Computed values

1. GeSi$_{3}$ in Pm, No. 6, -4.5% (001) biaxial strain, out-of-plane dimension fixed: MACE-MPA-0 (machine-learned potential) energy relative to the unstrained structure 61.98 meV/atom, direction-averaged in-plane stress σ$_{ip}$ (positive for tension) -11.64 GPa
2. B2 CsBr, biaxially strained by -2.4% in the (110) plane: LDA energy relative to the unstrained structure 6.341 meV/atom, direction-averaged in-plane stress σ$_{ip}$ (positive for tension) -1.262 GPa
3. orthorhombic CsPbBr$_{3}$, biaxially strained by -1.2% in the (001) plane: PBEsol energy relative to the unstrained structure 1.033 meV/atom, direction-averaged in-plane stress σ$_{ip}$ (positive for tension) -0.370 GPa
4. MgGeN$_{2}$ in P3m1, No. 156, biaxially strained by +1% in the (0001) plane: PBEsol energy relative to the unstrained structure 2.194 meV/atom, direction-averaged in-plane stress σ$_{ip}$ (positive for tension) 3.021 GPa
5. Sr$_{2}$CaTi$_{2}$O$_{7}$ in I4mm, No. 107, -0.75% axial strain in the [001] direction: MACE-MPA-0 (machine-learned potential) energy relative to the unstrained structure 0.466 meV/atom, uniaxial stress (tension positive) -1.547 GPa
6. ilmenite-type ZnTiO3 in R-3, +2.4% uniaxial strain along [11-20], other dimensions held: PBE energy relative to the unstrained structure 5.288 meV/atom, uniaxial stress (tension positive) 7.026 GPa
7. cubic BaTiO3 in Pm-3m, +1.2% biaxial strain in the (111) plane: PBE+U energy relative to the unstrained structure 3.906 meV/atom, direction-averaged in-plane stress σ$_{ip}$ (positive for tension) 4.078 GPa
8. WMoGe2Si2 in Amm2, +0.5% biaxial strain in the (001) plane: PET-MAD-S 1.6 (machine-learned potential) energy relative to the unstrained structure 0.917 meV/atom, direction-averaged in-plane stress σ$_{ip}$ (positive for tension) 2.068 GPa
9. Ga$_{2}$AlAs$_{3}$ in Imm2, No. 44, ε = +1.6% along [010], all other strain components zero: SevenNet-0 (machine-learned potential) energy relative to the unstrained structure 1.881 meV/atom, uniaxial stress (tension positive) 1.573 GPa
10. hexagonal LuSi$_{2}$, biaxially strained by +0.5% in the (0001) plane: MACE-MPA-0 (machine-learned potential) energy relative to the unstrained structure 0.524 meV/atom, direction-averaged in-plane stress σ$_{ip}$ (positive for tension) 0.937 GPa
11. LiAgClBr in P4/mmm, No. 123, +2.4% (100) biaxial strain, out-of-plane dimension fixed: PBEsol energy relative to the unstrained structure 6.395 meV/atom, direction-averaged in-plane stress σ$_{ip}$ (positive for tension) 2.081 GPa
12. Ge$_{3}$Si$_{5}$ in Amm2, No. 38, biaxially strained by +4.5% in the (001) plane: LDA energy relative to the unstrained structure 38.49 meV/atom, direction-averaged in-plane stress σ$_{ip}$ (positive for tension) 6.316 GPa